r²SCAN predicts that Pt6GaSn in P4/mmm has an ε_2^inter(3 eV) of 18 and an ε_2^inter(5 eV) of 8.4.
r²SCAN+rVV10 predicts that Cu2ZnGeTe4 in I-4 has a B/G of 2.12, a speed of longitudinal sound waves of 3.93 km s⁻¹, a shear wave velocity of 2.12 km s⁻¹, an average sound velocity of 2.36 km s⁻¹, a T_Debye of 235 K and a κ_L,min of 0.51 W/(m K).
r²SCAN+rVV10 gives KYMnSe3 in Cmcm an electric field gradient V_zz at K of -0.112 ×10²¹ V/m², an asymmetry parameter η of the K EFG tensor of 0.84, a magnitude of the K quadrupole coupling constant of 0.163 MHz, a highest-frequency K NQR line of 0.091 MHz, an electric field gradient V_zz at Y of 4.03 ×10²¹ V/m² and an asymmetry parameter η of the Y EFG tensor of 0.32.
r²SCAN gives intermetallic MgAu8 in I4/mmm, No. 139 a ρ × λ (worst axis) of 10.8 ×10⁻¹⁶ Ω m².
r²SCAN+rVV10 predicts that Ga2GeBr8 in C2/m, No. 12 has a m* of holes at 6° from the normal to (100) of 1.5 m0, a b-axis hole mass m_h,b of 3.8 m0 and a valence-band hole effective mass at an angle of 6° to c of 5.0 m0.
r²SCAN+U+rVV10 gives C2H6MnO6S in Fddd a conduction-band density-of-states effective mass of 2.8 m0, an effective DOS N_c (T = 300 K) of 1.2e+20 cm^-3, an energy separation to the next conduction band of the same spin of 0.06 eV, an effective hole mass of 23 m0, a m_h* (DOS) of 16 m0 and a VB effective density of states at 300 K of 1.6e+21 cm^-3.
r²SCAN gives KPdAlF6 in P312 an electron eff. mass (ab plane) of 34 m0.
r²SCAN predicts that SrPdAs (strontium palladium arsenide) in I4_1md, No. 109 has a shear modulus of elasticity of 32.7 GPa, an E of 85.4 GPa, a Poisson's coefficient ν of 0.31, a density of 6.36 g/cm3, a B of 72.6 GPa and an A_U of 0.09.
r²SCAN gives Sc2TaB6 (scandium tantalum boride) in P6/mmm, No. 191 an ε_2^inter(0.5 eV) of 8.3, an ε_2^inter(0.75 eV) of 5.3, an ε_2^inter(1 eV) of 6.8, an ε_2^inter(1.25 eV) of 11, an ε_2^inter(1.5 eV) of 15 and an ε_2^inter(2 eV) of 16.
r²SCAN gives intermetallic Ga3Al11 in Immm, No. 71 a mean net atomic charge of Ga from Bader analysis of -0.51 e and a mean net atomic charge of Al from Bader analysis of 0.14 e.
r²SCAN+rVV10 gives NaHgPbAs in F-43m a Fermi-level density of states g(E_F) in the presence of SOC of 0.06 per eV per atom.
r²SCAN predicts that intermetallic Pd5Au6Sn in Immm, No. 71 has a distance between the nearest palladium and tin atoms of 2.73 Å and a distance between the nearest palladium and gold atoms of 2.78 Å.
r²SCAN+rVV10 predicts that C10H10BCl2F4Mo in Pmmn, No. 59 has an electric field gradient V_zz at Mo of -5.20 ×10²¹ V/m², an asymmetry parameter η of the Mo EFG tensor of 0.97, a magnitude of the Mo quadrupole coupling constant of 2.77 MHz, a highest-frequency Mo NQR line of 0.736 MHz, an electric field gradient V_zz at B of -0.05 ×10²¹ V/m² and an asymmetry parameter η of the B EFG tensor of 0.78.
r²SCAN gives Sc10Sb3As3 in P-62m, No. 189 a 4s-projected electron count per As site in the occupied bands of 1.6, an occupied As 4s band centre relative to E_F of -11.64 eV, a 4p-projected electron count per As site in the occupied bands of 4.0 and an occupied As 4p band centre relative to E_F of -3.65 eV.
r²SCAN predicts that KCdPO4 in Cmcm, No. 63 has a splitting of the top two valence bands of 0.00 eV.
r²SCAN gives intermetallic Sr3Ag4Sn7 in C2/m, No. 12 a volume per atom of 26.2 Å^3/atom.
r²SCAN+rVV10 gives C14H28CuN2O12S2 in P-1 an electric field gradient V_zz at N of 2.54 ×10²¹ V/m², an asymmetry parameter η of the N EFG tensor of 0.24, a magnitude of the N quadrupole coupling constant of 1.25 MHz, a highest-frequency N NQR line of 1.02 MHz, an electric field gradient V_zz at Cu of -16.4 ×10²¹ V/m² and an asymmetry parameter η of the Cu EFG tensor of 0.06.
r²SCAN predicts that MnFe2Rh in I-4m2 has a real part ε_1 of the complex permittivity for 633 nm light of -0.62 and an imaginary part of the dielectric function at 633 nm of 30.
r²SCAN gives intermetallic PdAu in P2/m, No. 10 an ε_2^inter(3 eV) of 11 and an ε_2^inter(5 eV) of 5.1.
r²SCAN with spin–orbit coupling predicts that In3AsTe3 in Cm has a r2SCAN band gap with spin-orbit coupling of 0.07 eV.
r²SCAN gives YAlGe (yttrium aluminum germanide) in Cmcm, No. 63 a plasma frequency of 4.17 eV, an RMS Fermi velocity of 7.05 ×10⁵ m/s, a resistivity–mean free path product (ρλ) of 21.1 ×10⁻¹⁶ Ω m², a minimum unscreened plasma frequency of 3.38 eV, a maximum plasma energy ħω_p of 4.76 eV and a resistivity–mean free path product along the best axis of 15.3 ×10⁻¹⁶ Ω m².
r²SCAN predicts that intermetallic Hf5CuSn3 in P6_3/mcm, No. 193 has a 5p-projected electron count per Sn site in the occupied bands of 3.0 and an occupied Sn 5p band centre relative to E_F of -2.97 eV.
r²SCAN predicts that BaMnCm2S5 in I4/mcm has a volume per atom of 23.2 Å^3/atom.
r²SCAN predicts that Sc6GaSb2 (scandium gallium antimonide) in P-62m, No. 189 has a spontaneous magnetization of 0.33 T and a P(E_F) of -53 %.